SiB2CS2 (space group R3m, No. 160), scheme: MBD, parts: layers
functional: HSE06+MBD (on r2SCAN+rVV10's structures)
interlayer binding energy at the HSE06+MBD level: 13.5 meV/Å^2